Calculated properties

Task: estimate the r²SCAN, for its lowest face result for HfZr₂N₃ (P3̄m1, no. 164).
Answer: surface energy γ 1.60 J/m^2 and work function 2.14 eV

Q: What does r²SCAN, for its lowest face give for BaLa₂O₂ (I4/mmm, no. 139)?
A: The surface energy γ is 0.39 J/m^2 and the work function is 2.95 eV.

Q: What does r²SCAN, for its lowest face give for LaMo2Si2C (P4/mmm)?
A: The surface energy γ is 1.57 J/m^2 and the work function is 3.44 eV.

Q: What does r²SCAN, for its lowest face give for LiEr₃Ir₂ (P4/mmm, no. 123)?
A: The surface energy γ is 0.58 J/m^2 and the work function is 3.10 eV.

Q: What does r²SCAN, for its lowest face give for Zr₆ZnTe₂ (P6̄2m, no. 189)?
A: The surface energy γ is 1.34 J/m^2 and the work function is 3.56 eV.

Q: What does r²SCAN, for its lowest face give for Y₂N (R3̄m, no. 166)?
A: The surface energy γ is 0.95 J/m^2 and the ionisation potential (IP) of the facet is 3.79 eV.

Q: What does r²SCAN+rVV10, for its lowest face give for defect chalcopyrite zinc indium selenide?
A: The surface energy γ is 0.62 J/m^2 and the ionisation potential (IP) of the facet is 6.08 eV.

Task: estimate the r²SCAN+rVV10, for its lowest face result for Ca₅Al₂Bi₆ (Pbam, no. 55).
Answer: surface energy γ 0.53 J/m^2 and work function 3.77 eV

Q: What does r²SCAN, for its lowest face give for Ti₂NiAl₃ (P6₃/mmc, no. 194)?
A: The surface energy γ is 1.81 J/m^2 and the work function is 4.05 eV.

Q: What does r²SCAN, for its lowest face give for HfNi2Si2 (I4/mmm)?
A: The surface energy γ is 1.79 J/m^2 and the work function is 4.50 eV.

Q: What does r²SCAN, for its lowest face give for TiW₇ (P4/mmm, no. 123)?
A: The surface energy γ is 3.38 J/m^2 and the work function is 4.80 eV.

Q: What does r²SCAN+rVV10, for its lowest face give for NaGaP (C2/m, no. 12)?
A: The surface energy γ is 0.36 J/m^2 and the ionisation potential (IP) of the facet is 2.86 eV.